Formula & Symmetry & System & experiment & Functional & Remark & Result \\
\hline
SrAcIn & I4mm, No. 107 & - & - & DFT (PBEsol) & - & energy of formation -0.26 eV/atom \\
Zn(SeCN)$_2$ & P4$_1$2$_1$2, No. 92 & - & - & r2SCAN, of the electrons alone, at long wavelengths & - & refractive index 1.740; birefringence 0.184 \\
ZnCrO$_4$ & Cmcm, No. 63 & - & - & r2SCAN+rVV10 & - & calculated band gap 2.19 eV \\
YRh$_3$Zn$_2$ & Cmmm, No. 65 & - & - & r2SCAN meta-GGA & - & volume 16.4 Å³/atom \\
KIO$_3$ & Pc, No. 7 & - & - & r2SCAN meta-GGA & - & hydrostatic piezoelectric coefficient 24.6 pC/N; largest piezoelectric shear coefficient 37.7 pC/N; largest coupling of a shear thickness vibration 18.7 % \\
Y2CuO2 & I4/mmm & wavelength: 555, thickness: 200 & - & DFT (PBEsol) & - & contrast of the reflectance between polarisations at 555 nm 3 points \\
Li$_3$(N$_3$)Cl$_2$ & C2/m, No. 12 & - & - & r2SCAN meta-GGA & - & energy of formation -1.10 eV/atom \\
Cs$_2$KLaCl$_6$ & Fm$\bar{3}$m, No. 225 & - & - & r2SCAN+rVV10 & - & volume 36.7 Å³/atom \\
Ti$_2$CP & P6$_3$/mmc, No. 194 & - & - & PBEsol, at 300 K with vibrations & - & volume at 300 K with vibrations by PBEsol 12.35 Å³ per atom \\
LiBi$_2$NbO$_6$ & R3, No. 146 & - & - & r2SCAN meta-GGA & - & net moment 0.00 μB/atom \\
CuCl & I41/amd & temperature: 600, doping: 21 & - & scattering in proportion to the density of states in r2SCAN with spin-orbit coupling & - & Seebeck coefficient with 10²¹ holes per cm³ at 600 K, with scattering in proportion to the density of states 221 μV/K \\
Sn2OF2 & C2/m & - & density = 5.11 g/cm³ (single crystal, measured density) & r2SCAN meta-GGA & - & density 5.11 g/cm³; energy above competing phases 8 meV/atom; cohesive energy 4.22 eV/atom \\
Na$_3$F$_5$ & P$\bar{3}$m1, No. 164 & - & - & r2SCAN, of the electrons alone & - & refractive index 1.419; birefringence 0.297 \\
Li$_4$Si$_2$H & Cmmm, No. 65 & - & - & r2SCAN meta-GGA & - & density 1.55 g/cm³; energy above competing phases -3 meV/atom; cohesive energy 2.88 eV/atom; states at Fermi level 0.08 per eV per atom \\
ScH & P4$_2$/mmc, No. 131 & - & - & r2SCAN meta-GGA & the magnetic order is undecided & net moment 0.07 μB/atom \\
KCuAl2Te4 & Ama2 & - & - & r2SCAN+rVV10 & - & density-of-states mass of the electrons 0.90 mₑ; electron mass in the lightest direction 0.50 mₑ; electron mass in the heaviest direction 1.59 mₑ; electrons' distance to the next band at their edge 0.94 eV; density-of-states mass of the holes 1.24 mₑ; hole mass in the lightest direction 0.19 mₑ \\
LiSrTa$_2$O$_6$(OH) & Ama2, No. 40 & - & - & r2SCAN meta-GGA & - & density 6.57 g/cm³; energy above competing phases 20 meV/atom; cohesive energy 6.31 eV/atom \\
Hg3Po2Cl2 & I213 & - & - & r2SCAN+rVV10 & - & volume 29.8 Å³/atom \\
antiperovskite Sc$_3$InN & Pm$\bar{3}$m, No. 221 & - & - & r2SCAN meta-GGA & - & phonon-limited resistivity at 300 K along the best direction in r2SCAN 21.50 μΩ cm; ratio of the highest to the lowest resistivity by direction in r2SCAN 1; phonon-limited resistivity at 77 K by Ziman's formula 1.61 μΩ cm; rise of the phonon-limited resistivity with temperature at 300 K in r2SCAN 0.423 % per K; Drude lifetime of the electrons at 300 K in r2SCAN 25.8 fs; plasma energy in r2SCAN 2.97 eV \\
Po2O3(CO3) & Cmc21 & - & - & r2SCAN+rVV10 & - & volume 13.9 Å³/atom \\
CsTa2O5(OH) & Cc, No. 9 & - & - & r2SCAN meta-GGA & - & energy of formation -2.72 eV/atom \\
Rb$_2$Se$_2$O$_5$ & P1, No. 1 & - & - & r2SCAN meta-GGA & - & energy of formation -1.34 eV/atom \\
Pd$_2$CuZn & P4/mmm, No. 123 & - & - & r2SCAN meta-GGA & - & density 10.51 g/cm³; energy above competing phases 9 meV/atom; states at Fermi level 0.17 per eV per atom \\
ZnSnS2 & Pnma & - & - & r2SCAN meta-GGA & - & density 4.50 g/cm³; energy above competing phases 46 meV/atom; cohesive energy 3.35 eV/atom \\